Calculated properties

formula, space group, system, functional, remark, isotropic hf interaction constant a of ⁶⁹Ga [MHz], Ga-69 dipolar hyperfine constant A_dip (A∥ = A_iso + 2A_dip) [MHz]
wurtzite GaN, P63mc, "F_i–As_N, charge 0, spin 1/2, about Cs symmetry, nucleus: Ga with 3 N at 1.90 to 1.92 Å and 1 As at 2.31 Å, 2.31 Å from the atom with the most spin", HSE06, this charge is never the stable one; the isotropic part lacks core polarization, 79.4, 55.4
β-Ga2O3, C2/m, "S_O–N_O, charge 0, spin 1/2, on the O site with 3 Ga at a mean 1.91 Å and the O site with 3 Ga at a mean 1.87 Å, about C1 symmetry, nucleus: Ga with 3 O at 1.84 to 1.87 Å and 1 N at 1.89 Å, 1.89 Å from the atom with the most spin", r2SCAN on HSE06 geometries, this charge is never the stable one; the isotropic part lacks core polarization; in a test radical the isotropic part was over 25% off the all-electron value, -125, 3.16